We ran PBEsol on copper nickel selenide (Cu2Ni3Se8) (C2/m, monoclinic) and found that its density is 6.71 g/cm³, its energy above competing phases is 31 meV/atom and its states at Fermi level is 0.44 per eV per atom.
We ran r²SCAN+rVV10 on YScSb (P4/nmm) and found that its density is 5.56 g/cm³, its energy above competing phases is -51 meV/atom, its cohesive energy is 4.81 eV/atom and its states at Fermi level is 0.63 per eV per atom.
We ran r2SCAN on intermetallic NiZnAl4 (I4_1/amd, tetragonal) and found that its density is 4.02 g/cm³, its energy above competing phases is 8 meV/atom, its cohesive energy is 3.68 eV/atom and its states at Fermi level is 0.30 per eV per atom.
When intermetallic TiWTc2 (Fm-3m, cubic) is calculated with r2SCAN, the density is 11.91 g/cm³, the energy above competing phases is -130 meV/atom, the cohesive energy is 6.75 eV/atom and the states at Fermi level is 0.26 per eV per atom.
When HgWO4 (monoclinic, C2/c) is measured, the density is 9.212 g/cm³. We ran r2SCAN on mercury(II) tungstate (P2/c, monoclinic) and found that its density is 9.47 g/cm³, its energy above competing phases is 24 meV/atom and its cohesive energy is 4.98 eV/atom.
When HgGe2Sb2 (R-3m, rhombohedral) is calculated with r²SCAN+rVV10, the density is 7.82 g/cm³, the energy above competing phases is 156 meV/atom, the cohesive energy is 2.74 eV/atom and the states at Fermi level is 0.35 per eV per atom.
When holmium iridium silicide (Ho2Ir2Si) (C2/c, monoclinic) is calculated with r2SCAN, the density is 12.73 g/cm³, the energy above competing phases is 30 meV/atom and the states at Fermi level is 0.63 per eV per atom.
We ran r2SCAN on Ni7SbAs2 (I4/mmm, tetragonal) and found that its density is 8.75 g/cm³, its energy above competing phases is 20 meV/atom, its cohesive energy is 4.27 eV/atom and its states at Fermi level is 0.66 per eV per atom.
We ran r2SCAN on Hf6CoAl2 (P-62m) and found that its density is 11.27 g/cm³, its energy above competing phases is -9 meV/atom, its cohesive energy is 5.90 eV/atom and its states at Fermi level is 1.02 per eV per atom.
We ran r2SCAN on intermetallic AcMgPb (I4/mmm, tetragonal) and found that its density is 7.88 g/cm³, its energy above competing phases is -4 meV/atom, its cohesive energy is 3.25 eV/atom and its states at Fermi level is 0.36 per eV per atom.
When lanthanum cobalt manganese oxide (C2/m, monoclinic) is calculated with r2SCAN, the density is 6.94 g/cm³, the energy above competing phases is -22 meV/atom and the cohesive energy is 6.11 eV/atom.
When intermetallic Zr2AgCd (P4mm, tetragonal) is calculated with r2SCAN, the density is 8.00 g/cm³, the energy above competing phases is 33 meV/atom, the cohesive energy is 3.93 eV/atom and the states at Fermi level is 0.37 per eV per atom.
Experimentally, RbSbBrF3 (P-1) has a density of 4.23 g/cm³ (triclinic, single crystal, measured density). When RbSbBrF3 (P-1, triclinic) is calculated with r²SCAN+rVV10, the density is 4.42 g/cm³, the energy above competing phases is -16 meV/atom and the cohesive energy is 3.69 eV/atom.
We ran r2SCAN on Mn6Ni16Si7 (Fm-3m) and found that its density is 7.22 g/cm³, its energy above competing phases is -41 meV/atom, its cohesive energy is 4.88 eV/atom and its states at Fermi level is 0.56 per eV per atom.
We ran r2SCAN on Sr2Ir2Ge (Immm) and found that its density is 9.30 g/cm³, its energy above competing phases is 86 meV/atom, its cohesive energy is 4.82 eV/atom and its states at Fermi level is 0.64 per eV per atom.
When BaCaF4 (Cmc21) is calculated with r²SCAN+rVV10, the density is 4.07 g/cm³, the energy above competing phases is 76 meV/atom and the cohesive energy is 5.49 eV/atom.